SCAN run on rubidium hexafluoroplatinate(IV) in P-3m1, #164 finished: average volume per atom = 16 Å³ per atom